ωB97M-V/C-PCM//B3LYP-D4 predicts that the aqueous cleavage of the Si-O bond of Si(CH=CH2)(CH3)2-OSiH3 (a cluster model of a silylated oxide or low-k film) by water (3 further explicit waters, in pure water, direct path with no adduct) (remark: this method missed its lab check) has a ΔG‡ at 25 °C (maximum rise in G from the reactants or any prior minimum) of 152.8 kJ mol⁻¹ and a log10 of the Eyring rate constant per bond (s⁻¹) in pure water at 25 °C of -14.0.

ωB97M-V//ωB97X-D3(BJ) gives the protonolysis reaction BBr3(g) + CH3CH2OH(g) → BBr2OCH2CH3(g) + HBr(g) an Eckart κ(T) for the highest transition state at T = 100 °C of 1.2, an Eckart κ(T) for the highest transition state at T = 200 °C of 1.1, an Eckart κ(T) for the highest transition state at T = 300 °C of 1.1 and an Eckart κ(T) for the highest transition state at T = 400 °C of 1.

r2SCAN+rVV10 gives zb-GaN (F-43m) (110) free-standing film of 10 cation layers (indexed on a 4.5 × 4.5 × 4.5 Å cell, 2×2 cell, with 3 H2O taken up on each face per 57 Å² cell) (remark: not checked against measurements) a surface stress along the 6.37 Å cell edge (tensile positive) of 2.41 N/m, a surface stress component perpendicular to the 6.37 Å axis (positive in tension) of 0.00 N/m and an abs. shear surface stress (along the 6.37 Å cell axis) of 0.11 N/m.

r2SCAN meta-GGA gives Rh on Hf's site in HfZrO4 [Pc] (net spin 1 μB at charge -2 and 0 μB at charge -3, in a metastable form at charge -2) (remark: this method missed its lab check) a (2-/3-) defect level above the top of the valence band of 2.81 eV and a (2-/3-) defect level below the bottom of the conduction band of 1.66 eV.